| Crystal | Case | Method | Remark | C_Q(¹⁷O) [MHz] |
|---|---|---|---|---|
| a-InGaZnO$_{4}$ obtained at a quenching rate of 3 K ps⁻¹ | O atom (bonded to 1 In, 1 Ga and 1 Zn; 3.20 Å from the defect) at interstitial H (charge -1; as a hydroxyl; nearest metals Ga at 2.3 Å, Ga at 2.5 Å, In at 2.7 Å, In at 2.9 Å and Ga at 2.9 Å) | HSE06 on r2SCAN geometries | such values missed their lab check; a learned potential made the glass; it may ionize in a larger cell; metals trap two of the electrons, and in HSE06 such forms are almost never as stable as charge +1; includes a lasting rearrangement of the glass | 4.87 |